DFT results

We ran PBE on the In2AlP2As (11-20) surface (space group P3m1) (thickness t = 4.2 Å) and found that its mean NN distance is 2.439 angstrom, its film thickness measured between the outermost atomic centers is 2.619 angstrom and its shortest interatomic distance d_min is 2.341 angstrom.

When the TiVSi4 (010) surface (space group Amm2) (thickness t = 3.5 Å) is calculated with PBEsol, the mean NN distance is 2.442 angstrom, the film thickness measured between the outermost atomic centers is 2.714 angstrom and the shortest interatomic distance d_min is 2.378 angstrom.

When the CaZrSb2 (11-20) surface (space group R-3m) (thickness t = 8.4 Å) is calculated with PBE, the mean NN distance is 2.911 angstrom, the film thickness measured between the outermost atomic centers is 6.828 angstrom and the shortest interatomic distance d_min is 2.793 angstrom.

When the (100) surface of Ti2WSi6 (space group C2/m) (8.1 Å film) is calculated with PBEsol, the mean NN distance is 2.493 angstrom, the film thickness measured between the outermost atomic centers is 6.321 angstrom and the shortest interatomic distance d_min is 2.424 angstrom.

We ran PBEsol on the IrSi (001) surface (space group P2_13) (thickness t = 4.7 Å) and found that its mean NN distance is 2.395 angstrom, its film thickness measured between the outermost atomic centers is 2.923 angstrom and its shortest interatomic distance d_min is 2.389 angstrom.

We ran PBEsol on the (11-20) surface of Si2CGe (space group R3m) (8.4 Å film) and found that its mean NN distance is 2.018 angstrom, its film thickness measured between the outermost atomic centers is 8.272 angstrom and its shortest interatomic distance d_min is 1.831 angstrom.

When the PtPd3Ni2Si3 (010) surface (space group Amm2) (thickness t = 21.1 Å) is calculated with PBEsol, the mean NN distance is 2.346 angstrom, the film thickness measured between the outermost atomic centers is 19.94 angstrom and the shortest interatomic distance d_min is 2.271 angstrom.

When the TiSi3C4 (11-20) surface (space group P3m1) (thickness t = 4.7 Å) is calculated with r2SCAN, the mean NN distance is 1.835 angstrom, the film thickness measured between the outermost atomic centers is 3.388 angstrom and the shortest interatomic distance d_min is 1.768 angstrom.

When a two-dimensional crystal of PdTaNbS6 is calculated with PBE, the mean NN distance is 2.417 angstrom, the thickness between the outermost atoms is 3.664 angstrom, the cell length a is 3.283 angstrom, the lattice constant b is 18.29 angstrom, the average distance from Nb to its 7 nearest neighbors is 2.516 angstrom and the average distance from Ta to its 7 nearest neighbors is 2.514 angstrom.

When the (100) surface of ZrTa4C5 (space group C2/m) (9.1 Å film) is calculated with PBEsol, the mean NN distance is 2.106 angstrom, the film thickness measured between the outermost atomic centers is 7.955 angstrom and the shortest interatomic distance d_min is 2.008 angstrom.

We ran PBE on the (110) surface of half-Heusler NiMnSb (space group F-43m) (4.2 Å film) and found that its mean NN distance is 2.433 angstrom, its film thickness measured between the outermost atomic centers is 2.354 angstrom and its shortest interatomic distance d_min is 2.373 angstrom.

When a sheet of BiSbTe3 (space group R3m) (2 layers) is calculated with PBE+D3(BJ), the mean NN distance is 3.051 angstrom, the thickness between the outermost atoms is 17.54 angstrom and the mean interlayer distance is 10.08 angstrom.

When a two-dimensional crystal of ordered GeS0.5Se0.25Te0.25 (space group Cm) (N = 2 layers) is calculated with rev-vdW-DF2, the mean NN distance is 2.515 angstrom, the thickness between the outermost atoms is 19.22 angstrom and the mean interlayer distance is 10.94 angstrom.

When the Sc4YN5 (100) surface (space group C2/m) (thickness t = 9.4 Å) is calculated with r2SCAN, the mean NN distance is 2.097 angstrom, the film thickness measured between the outermost atomic centers is 7.872 angstrom and the shortest interatomic distance d_min is 2.011 angstrom.

We ran r2SCAN+rVV10 on a sheet of Bi4Sb2STe8 (space group C2/m) (1 layer) and found that its mean NN distance is 3.019 angstrom, its thickness between the outermost atoms is 7.502 angstrom, its cell length a is 4.285 angstrom and its lattice constant b is 22.27 angstrom.

When a two-dimensional crystal of Bi2InSb3Te9 (space group Cm) (N = 2 layers) is calculated with PBE+D3(BJ), the mean NN distance is 3.009 angstrom, the thickness between the outermost atoms is 17.52 angstrom and the mean interlayer distance is 10.02 angstrom.

When the tetragonal LaC2 (110) surface (thickness t = 5.6 Å) is calculated with PBE, the mean NN distance is 1.746 angstrom, the film thickness measured between the outermost atomic centers is 2.807 angstrom and the shortest interatomic distance d_min is 1.301 angstrom.

We ran PBEsol on the ZrTiVN3 (11-20) surface (space group P3m1) (thickness t = 9.1 Å) and found that its mean NN distance is 2.010 angstrom, its film thickness measured between the outermost atomic centers is 7.696 angstrom and its shortest interatomic distance d_min is 1.851 angstrom.

We ran PBEsol on the ordered ZnS0.75Te0.25 (11-20) surface (space group P3m1) (thickness t = 7.8 Å) and found that its mean NN distance is 2.308 angstrom, its film thickness measured between the outermost atomic centers is 7.048 angstrom and its shortest interatomic distance d_min is 2.242 angstrom.

When the In2O3 (001) surface (space group C2/c) (thickness t = 5.3 Å) is calculated with PBEsol, the mean NN distance is 2.031 angstrom, the film thickness measured between the outermost atomic centers is 4.573 angstrom and the shortest interatomic distance d_min is 1.961 angstrom.

We ran PBEsol on the AuCu2Sn3 (110) surface (space group C2/m) (thickness t = 8.2 Å) and found that its mean NN distance is 2.600 angstrom, its film thickness measured between the outermost atomic centers is 7.341 angstrom and its shortest interatomic distance d_min is 2.479 angstrom.

We ran PBE+D3(BJ) on a two-dimensional crystal of MoSeTe (space group P-3m1) (N = 2 layers) and found that its mean NN distance is 2.598 angstrom, its thickness between the outermost atoms is 9.996 angstrom and its mean interlayer distance is 6.416 angstrom.

When the Zn3SSeTe (11-20) surface (space group P3m1) (thickness t = 8.2 Å) is calculated with PBE, the mean NN distance is 2.404 angstrom, the film thickness measured between the outermost atomic centers is 7.120 angstrom and the shortest interatomic distance d_min is 2.288 angstrom.

When the MgSiN2 (11-20) surface (space group R3m) (thickness t = 9.3 Å) is calculated with PBE, the mean NN distance is 1.776 angstrom, the film thickness measured between the outermost atomic centers is 8.390 angstrom and the shortest interatomic distance d_min is 1.635 angstrom.